Calculations on Sc4HfTiIn6 (space group I4/mmm) (+1.5% biaxial strain in the (001) plane) with GGA-PBEsol (remark: doubtful: two programs disagree under PBEsol) yield a density of electronic states g(E) within roughly 0.4 eV on either side of the Fermi level of 0.788 states/eV per atom.
With SevenNet-0+D3(BJ) (machine-learned potential), we obtain for BeMn<sub>3</sub>Te<sub>4</sub> (space group No. 8) (remark: doubtful) a volume of 28.4 Å³/atom.
Calculations on BeCd<sub>3</sub>Se<sub>4</sub> (space group No. 121) with GGA-PBEsol (remark: doubtful) yield an ε<sub>∞</sub> (isotropic average) of 7.405 and an isotropically averaged refractive index n(λ → ∞) of 2.721.
With GGA-PBEsol, we obtain for InAl<sub>6</sub>N<sub>7</sub> (space group No. 160) (+1% strain along [0001], no Poisson relaxation) (remark: without LO-TO splitting) a maximum zone-center phonon frequency (no LO-TO splitting) of 843 cm^-1.
Calculations on MgZn3Se3Te (space group Amm2) with DFT-LDA yield a calculated band-gap energy of 1.14 eV.
Calculations on NbMo2Se2Te4 (space group P-6m2) with HSE06 hybrid DFT yield a calculated band-gap energy of 0.00 eV.
With optB88-vdW, we obtain for Mg2AuIn (space group P4/mmm) a formation energy from the elements of -0.31 eV/atom.
With HSE06 hybrid DFT, we obtain for Ti<sub>2</sub>CoAl<sub>3</sub> (space group No. 166) (remark: without LO-TO splitting) a maximum zone-center phonon frequency (no LO-TO splitting) of 545 cm^-1.
With WC, we obtain for ScRhCu<sub>2</sub> (space group No. 139) a density of electronic states g(E) within roughly 0.2 eV on either side of the Fermi level of 0.318 states/eV per atom and an average Fermi velocity of 4.538 10⁵ m/s.
With PET-MAD-S 1.6 (machine-learned potential), we obtain for monoclinic Ac4N2TeSeI2 (space group Cm) a polycrystalline transverse sound velocity of 1.478 km s⁻¹ and an elastic-constant Debye temperature T<sub>D</sub> of 153.3 K.
With Stillinger-Weber (force field), we obtain for Zn<sub>3</sub>Se<sub>2</sub>Te (space group No. 119) a lowest ω<sub>opt</sub>(Γ) (< 0 if imaginary) of 85.89 cm^-1.
Calculations on NaLaTi<sub>2</sub>O<sub>6</sub> (space group No. 146) with r2SCAN meta-GGA yield a volume of 11.6 Å³/atom.
With r2SCAN meta-GGA, we obtain for Co<sub>4</sub>Pd<sub>3</sub>Pt (space group No. 139) a net magnetization of 1.24 μB per atom.
With PET-OMat-S (machine-learned potential), we obtain for WMn2Pt (space group P4/mmm) (-0.8% uniaxial strain along [110]) (remark: without LO-TO splitting) a maximum zone-center phonon frequency (no LO-TO splitting) of 245 cm^-1.
Calculations on La2Se3 (space group P21/m) with GGA-PBEsol yield an average distance from the La site to its 6 nearest neighbors of 3.008 Å.
With HSE06 hybrid DFT, we obtain for WPt2Ni (space group Pmmm) a calculated band-gap energy of 0.00 eV.
Calculations on Cs<sub>2</sub>PbS<sub>2</sub>O<sub>8</sub> (space group No. 166) with DFT-LDA (remark: doubtful: it includes the strain energy of another functional's geometry) yield a formation energy from the elements of -1.99 eV/atom.
Calculations on PbMgS<sub>2</sub> (space group No. 12) with rVV10 (remark: doubtful: it relaxed to a cell whose proportions differ from the given one's by over 8%) yield a formation energy from the elements of -1.09 eV/atom.
With r2SCAN meta-GGA, we obtain for 4H-SiC (space group No. 186) (under +1.5% shear between [0001] and [1-100]) a lowest ω<sub>opt</sub>(Γ) (< 0 if imaginary) of 199.7 cm^-1.
With WC, we obtain for CaYZn (space group No. 107) a density of electronic states g(E) within roughly 0.2 eV on either side of the Fermi level of 1.114 states/eV per atom and an average Fermi velocity of 2.178 10⁵ m/s.
Calculations on MoWS6 (space group C2/m) with HSE06 hybrid DFT yield a polycrystalline transverse sound velocity of 3.317 km s⁻¹ and an elastic-constant Debye temperature T<sub>D</sub> of 410.2 K.
With PET-OMat-S+D3(BJ) (machine-learned potential), we obtain for GeSi4C4Sn (space group I-4) a C<sub>44</sub> of 154.0 GPa, a Hill-averaged Poisson ratio of 0.193, an empirical-model Hv of 18.45 GPa, an aggregate compressional wave velocity V<sub>P</sub> of 8.466 km s⁻¹, a polycrystalline transverse sound velocity of 5.224 km s⁻¹ and an elastic-constant Debye temperature T<sub>D</sub> of 728.9 K.
Calculations on Sb4Se3Te3 (space group Cm) with r2SCAN+D3(BJ) yield a calculated band-gap energy of 0.23 eV. In experiments on Sb2Se1.5Te1.5 (alloy), the optical gap is 0.09 eV (optical properties).
Calculations on Cu2HgSnSe2Te2 (space group Fmm2) (+1% uniaxial strain along [010]) with HSE06 hybrid DFT yield a strain energy per atom of 0.493 meV/atom and an applied uniaxial stress (σ > 0 for tension) of 0.572 GPa.